First-principles data

Formula & Space group & System & expt. & Theory & Largest spin moment on one atom [μB] \\
\hline
orthorhombic MnLiRbO$_{3}$ & Cmcm & - & - & DFT (r2SCAN) & 2.700 \\
rhombohedral Na$_{2}$B$_{2}$MnO$_{6}$ & R-3 & - & - & DFT (r2SCAN) & 2.940 \\
Ni3SO6 & R3 & spins ferromagnetic & - & DFT (r2SCAN) & 1.652 \\
trigonal MnCuBaF$_{6}$ & P-31c & - & - & DFT (r2SCAN) & 4.510 \\
trigonal CoBr$_{2}$ & P-3m1 & - & ordered moment 2.8 μB (hexagonal, for Co, neutron diffraction) & DFT-LDA & 2.335 \\
hexagonal GaCrMn$_{4}$O$_{7}$ & P6$_{3}$/mmc & - & - & PBE+U & 4.560 \\
monoclinic HCrO$_{2}$ & Pm & - & - & DFT (PBEsol) & 2.700 \\
tetragonal MnNi$_{4}$C$_{2}$P & I4/mcm & - & - & DFT (PBE) & 2.500 \\